1. α-NbO2 (space group I41/a), interstitial Mn: HSE06 (remark: this charge state isn't settled) shortest Mn–O bond length, q = +7 1.99 Å, shortest Mn–O bond length, q = +1 1.94 Å
2. zinc-blende GaP (space group F-43m), As on Ga's site, net spin 0 μB at charge 0 and 1 μB at charge -1: r2SCAN ΔQ (0/-1) 4.85 amu^½ Å, largest atomic displacement between the 0 and -1 charge states 0.51 Å
3. thermal ALD of Rh on Rh(100) from Rh(MeCp)(chd), then HCOOH, doses: 10 Pa for 2 s then 100 Pa for 10 s, with 5 s purges, chd: 1,3-cyclohexadiene: a mean-field microkinetic model on rev-vdW-DF2 (worse than guessing on published processes) (remark: this model missed its lab check; the model has no sink for the precursor's carbon, so any that stays limits growth; self-limited growth) net Rh growth per cycle at 400 °C 1.3 atoms/nm²
4. amorphous indium gallium zinc oxide with an atomic ratio of In:Ga:Zn = 5:1:3, O atom (bonded to 1 In, 1 Ga and 2 Zn; 4.00 Å from the defect) at interstitial H (charge -1; as a hydroxyl; nearest metals In at 2.5 Å, In at 2.6 Å, In at 2.6 Å, Ga at 2.7 Å and Zn at 3.0 Å): LAK on r2SCAN geometries (remark: such values missed their lab check; a learned potential made the glass; it may ionize in a larger cell; metals trap two of the electrons, and in HSE06 such forms are almost never as stable as charge +1) ¹⁷O C_Q -2.53 MHz